First-principles data

GGA-PBEsol predicts that a Mg atom occupying an In lattice site (Mg_In) (6-fold site) in In7Sn3 in P6_3mc (substituted fraction x = 1/28) has a lattice parameter a of 10.23 angstrom, a lattice parameter c of 5.917 angstrom and a relative change in mean atomic volume of 0.324 %. r²SCAN predicts that Pb substituting for Nb in Mg4ZrNb3N8 in R-3m (1 in 6) has a lattice parameter a of 6.280 angstrom, a lattice parameter c of 15.43 angstrom, a mean distance between the dopant and its 6 nearest neighbours of 2.302 angstrom and a relative change in mean atomic volume of 3.090 %. r2SCAN+D3(BJ) predicts that a Si atom occupying a Ga lattice site (Si_Ga) in GaS2 in P-1 (substituted fraction x = 1/12) has a lattice parameter a of 3.746 angstrom, a lattice parameter b of 4.994 angstrom, a lattice parameter c of 7.441 angstrom, a mean distance between the dopant and its 4 nearest neighbours of 2.164 angstrom and a relative change in mean atomic volume of 0.502 %. r²SCAN gives La2AgAl7 in P4mm a lattice parameter a of 4.359 angstrom and a lattice parameter c of 11.12 angstrom. r²SCAN predicts that a P atom occupying a Te lattice site (P_Te) in CsHg2GaTe4 in I222 (substituted fraction x = 1/16) has a lattice parameter a of 7.163 angstrom, a lattice parameter b of 9.083 angstrom, a lattice parameter c of 9.774 angstrom, a mean distance between the dopant and its 2 nearest neighbours of 2.390 angstrom and a relative change in mean atomic volume of -0.931 %. r²SCAN gives a Zn atom occupying a Mn lattice site (Zn_Mn) (next to 2 Ir and 10 Mn) in Mn5Ir in P-62m (substituted fraction x = 1/30) a lattice parameter a of 4.384 angstrom, a lattice parameter c of 4.013 angstrom, a mean distance between the dopant and its 12 nearest neighbours of 2.561 angstrom and a relative change in mean atomic volume of 0.689 %. r²SCAN gives a Cd atom occupying a Hf lattice site (Cd_Hf) (4-fold site) in Hf3Si2 in P4/mbm (16.7% Cd-doped) a lattice parameter a of 6.913 angstrom, a lattice parameter c of 3.721 angstrom, a mean distance between the dopant and its 4 nearest neighbours of 2.810 angstrom and a relative change in mean atomic volume of -0.854 %. r²SCAN gives PtPd2Ni9 in P4/mmm a lattice parameter a of 3.614 angstrom and a lattice parameter c of 10.84 angstrom. r²SCAN gives a Ca atom occupying a Sn lattice site (Ca_Sn) in alpha-PbO2-type tin(IV) oxide in Pbcn (substituted fraction x = 1/8) a lattice parameter a of 4.739 angstrom, a lattice parameter b of 5.899 angstrom, a lattice parameter c of 5.323 angstrom, a mean distance between the dopant and its 6 nearest neighbours of 2.285 angstrom and a relative change in mean atomic volume of 4.541 %. r²SCAN predicts that Zr4VC2N3 in Imm2 has a lattice parameter a of 3.241 angstrom, a lattice parameter b of 4.524 angstrom and a lattice parameter c of 16.13 angstrom. r²SCAN gives an In atom occupying a Pt lattice site (In_Pt) in Ba4PtO6 in R-3c (substituted fraction x = 1/4) a lattice parameter a of 10.29 angstrom, a lattice parameter c of 12.74 angstrom, a mean distance between the dopant and its 6 nearest neighbours of 2.242 angstrom and a relative change in mean atomic volume of 1.182 %. r²SCAN predicts that an Au atom occupying a Pd lattice site (Au_Pd) in BaPdCuGa2 in Cmme (substituted fraction x = 1/6) has a lattice parameter a of 6.282 angstrom, a lattice parameter b of 6.237 angstrom, a lattice parameter c of 10.84 angstrom, a mean distance between the dopant and its 4 nearest neighbours of 2.587 angstrom and a relative change in mean atomic volume of 0.463 %. r²SCAN predicts that AgCu2Al4 in R-3m has a lattice parameter a of 2.781 angstrom and a lattice parameter c of 46.38 angstrom. r²SCAN predicts that Ca3Au2Ga7 in C2/m has a lattice parameter a of 9.641 angstrom, a lattice parameter b of 5.584 angstrom and a lattice parameter c of 9.325 angstrom. r²SCAN gives As substituting for O (next to 1 Mg and 3 Nb) in Mg3Nb6O11 in P-3m1 (1 in 22) a lattice parameter a of 6.098 angstrom, a lattice parameter c of 7.604 angstrom, a mean distance between the dopant and its 4 nearest neighbours of 2.498 angstrom and a relative change in mean atomic volume of 3.491 %. r²SCAN gives Sn substituting for Al in L12 TiAl3 in Pm-3m (1 in 24) a lattice parameter a of 3.977 angstrom, a mean distance between the dopant and its 12 nearest neighbours of 2.870 angstrom and a relative change in mean atomic volume of 1.583 %.